DFT results

trigonal Mn$_{2}$Rh$_{3}$As (P$\bar{3}$m1) was studied in PBEsol, where its average volume per atom equals 14 Å³/atom.
Within PBEsol, MnIr2Zn (R-3m) is found to have a magnetic moment per atom of 0.0 μ_B/atom.
Within PBEsol, orthorhombic CoPt$_{3}$Ni$_{2}$Si$_{3}$ (Imm2) is found to have an average DOS within approximately ±0.2 eV of the Fermi level of 0.695 states/eV per atom.
trigonal LaIrNbO$_{6}$ (P$\bar{3}$1c) was studied in PBEsol, where its calculated energy gap equals 0.0 eV.
rhombohedral Mn$_{3}$Fe$_{2}$Co$_{2}$ (R3m) was studied in PBEsol, where its average volume per atom equals 10 Å³/atom.
Within PET-MAD-S 1.6 (machine-learned potential), tetragonal CaCuAs (P4/nmm) is found to have a formation enthalpy of -0.9 eV atom⁻¹.
Within PBEsol, tetragonal Ag$_{5}$Ga$_{4}$ (I4/mmm) is found to have a calculated energy gap of 0.0 eV.
Within LDA, Pt2Si3 (P63/mmc) (at 12 GPa) is found to have an average volume per atom of 15 Å³/atom.
orthorhombic TiRuSi (Pnma) (ε_[010] = -1%, uniaxial) was studied in r²SCAN (remark: doubtful: the average over energy may be far from the value at the Fermi level itself, and can even change the other way), where its average DOS within approximately ±0.4 eV of the Fermi level equals 0.463 states/eV per atom.
Within LAK, monoclinic NbW$_{4}$Mo$_{2}$ (Cm) (+3% isotropic strain within the (001) plane) is found to have an average DOS within approximately ±0.2 eV of the Fermi level of 0.361 states/eV per atom.
tetragonal YTi$_{2}$S$_{4}$I (P4/mmm) (-1% isotropic strain within the (001) plane) was studied in r²SCAN, where its average DOS within approximately ±0.2 eV of the Fermi level equals 0.597 states/eV per atom, its strain energy E$_{s}$ equals 3.498 meV/atom and its average in-plane stress (σ$_{xx}$ + σ$_{yy}$)/2 (tensile > 0) equals -2.087 GPa.
triclinic C$_{14}$H$_{6}$Mn$_{2}$O$_{6}$ (P$\bar{1}$) (P = 6 GPa) was studied in LDA+U (remark: doubtful), where its m$_{h}$* (harmonic average over directions) equals 7.772 mₑ.
triclinic NaAgI$_{6}$ (P$\bar{1}$) ((001)-plane biaxial strain: +1.5%, cell clamped out of plane) was studied in AM05 (remark: doubtful: it relaxed to a cell whose proportions differ from the given one's by over 8%), where its m$_{h}$* (harmonic average over directions) equals 0.250 mₑ, its strain energy E$_{s}$ equals 1.579 meV/atom and its average in-plane stress (σ$_{xx}$ + σ$_{yy}$)/2 (tensile > 0) equals 0.390 GPa.
Within r²SCAN, Al2InGa5As7Sb (Pm) (+0.5% uniaxial strain along [001]) is found to have a longest Ga bond length in the first coordination shell of 2.513 Å and a mean ε$_{trans}$ of -0.102 %.
trigonal NaLi$_{2}$IrH$_{6}$ (P$\bar{3}$m1) was studied in PBEsol, where its average volume per atom equals 11 Å³/atom.
orthorhombic TaWC$_{2}$ (Imm2) was studied in AM05 (remark: doubtful: it includes the strain energy of another functional's geometry), where its formation enthalpy equals -0.2 eV atom⁻¹.
tetragonal FePd$_{6}$Au (P4/mmm) (using the FePd$_{6}$Ni cell parameters) was studied in TM, where its average DOS within approximately ±0.2 eV of the Fermi level equals 0.873 states/eV per atom, its spin polarization ratio near the Fermi energy equals -28.70 % and its maximum atom-resolved spin moment equals 3.247 Bohr magnetons.
tetragonal ZnInN (P4/nmm) was studied in rev-vdW-DF2, where its average DOS within approximately ±0.2 eV of the Fermi level equals 0.350 states/eV per atom.
Within r²SCAN, cubic Rb$_{2}$SiH$_{6}$ (Fm$\bar{3}$m) ((111)-plane biaxial strain: -3%, cell clamped out of plane) (remark: doubtful: two programs disagree under PBEsol) is found to have a m$_{h}$* (harmonic average over directions) of 1.359 mₑ.
Within r²SCAN, YGeTaO6 (P312) (-3% biaxial strain in the (0001) plane) is found to have a unit-cell edge length a of 4.951 Å, a length of lattice vector c of 5.025 Å, a ρ of 6.826 g/cm^3, a ⟨d$_{NN}$⟩ of 1.938 Å, a shortest O–neighbor distance in the first coordination shell of 1.884 Å and a longest O bond length in the first coordination shell of 1.971 Å.
MgHf3N4 (Pm-3m) was studied in PBEsol, where its average DOS within approximately ±0.2 eV of the Fermi level equals 0.158 states/eV per atom, its shear modulus (VRH average) equals 186.7 GPa, its E$_{Hill}$ equals 451.4 GPa, its elastic constant C$_{11}$ equals 548.8 GPa, its elastic constant C$_{12}$ equals 113.6 GPa and its elastic constant C$_{44}$ equals 168.5 GPa.
monoclinic Hf$_{2}$MnTe$_{4}$ (C2/m) was studied in r²SCAN, where its magnetic moment per atom equals 0.6 μ_B/atom.
hexagonal K$_{2}$AgAuS$_{2}$ (P$\bar{6}$m2) (P$\bar{6}$m2 ordering, 50% unlike pairs) was studied in HSE06, where its calculated energy gap equals 0.5 eV.
Within HSE06, tetragonal Rb$_{2}$CaMgSb$_{2}$ (P$\bar{4}$m2) (ε_[001] = +0.5%, uniaxial) is found to have a calculated direct gap E$_{g}$,dir of 1.802 eV, a strain energy E$_{s}$ of 0.062 meV/atom and an applied uniaxial stress (σ > 0 for tension) of 0.113 GPa.